DFT results

Pt2Bi3Sb (P21, no. 4) by vdW-DF-cx -> magnetic moment 0.00 Bohr magnetons per atom
MoOF3 (Cmcm, no. 63) by r2SCAN -> magnetic moment 0.00 Bohr magnetons per atom
Ho2Ir2Si (C2/c, no. 15) by r2SCAN (remark: 4f moments left out) -> magnetic moment 0.00 Bohr magnetons per atom
Zn2InPN4 (Pmn21, no. 31) by HSE06 -> magnetic moment 0.00 Bohr magnetons per atom